{"compound": "monoclinic RbK2InCl4 (rubidium potassium indium chloride)", "space_group": "P2/m", "method": "LDA", "volume [Å³ per atom]": 29.7}